Simulation summary

NiSiV (210) (Pnma), Si-terminated, with V beneath
functional: r2SCAN
moment within spheres of topmost atoms (V): 1.69 μB

thortveitite-type As2Ca2O7 (001), terminated by a half-occupied layer of Ca, with 2 O beneath
functional: r2SCAN
surface energy: 0.74 J/m²

ordered CdSn0.5Si0.5P2 (I-4), vacancy on the Si sublattice, growth conditions most conducive to defect formation
functional: r2SCAN with HSE06 band edges
formation energy with Fermi level in mid gap: 1.53 eV

Mo2Cr3C2 (C2/m), (001) surface, ending in Mo over C
functional: r2SCAN
work function: 3.63 eV

F6NiRu (0001) (R-3), terminated by a half-occupied layer of Ni, with 3 F beneath, from the bulk band edges
functional: r2SCAN+U
ionization potential: 7.85 eV

CuLuS3Sr (Cmcm), Cu-on-Lu antisite
functional: r2SCAN with HSE06 band edges
remark: further charges may be stable
transition level above valence band (-1/-2): 0.99 eV
transition level below conduction band (-1/-2): 1.28 eV

m-HfO2, Cu interstitial paired with an In substitutional on Hf
functional: HSE06
remark: the host may rearrange around In_Hf–Cu_i(-3); some electrons of In_Hf–Cu_i(-3) may be the host's own; a lower state of In_Hf–Cu_i(-3) may be missing; shallow levels aren't counted
lowest stable charge: -3 e

CoO6RuSr3 (C2/c), neutral vacancy on the Co sublattice, cobalt chemical potential at its upper limit
functional: r2SCAN+U
formation energy: 0.60 eV

anhydrite II (CaO4S), (001) slab, O-terminated, with CaSO2 beneath
functional: r2SCAN
filled surface states above valence top: 0.28 eV
empty surface states below conduction bottom: 0.24 eV
tensile surface stress averaged over directions: 0.8 N/m

Mn3Ni2P3Rh (131) (Amm2), terminated by 2 P, with 2 Mn beneath
functional: r2SCAN
work function: 4.50 eV

AsGa, Ga-on-As antisite paired with an As-on-Ga antisite
functional: r2SCAN
binding energy (positive if they attract) (As_Ga(+2) + Ga_As(-1) → As_Ga–Ga_As(+1)): 1.88 eV
binding energy (positive if they attract) (As_Ga(+1) + Ga_As(-1) → As_Ga–Ga_As(0)): 2.08 eV
binding energy (positive if they attract) (As_Ga(0) + Ga_As(-2) → As_Ga–Ga_As(-2)): 1.41 eV

cubic perovskite CsF3Sr (110), terminated by a half-occupied layer of F, with CsSrF beneath, from the bulk band edges
functional: HSE06
electron affinity: 0.55 eV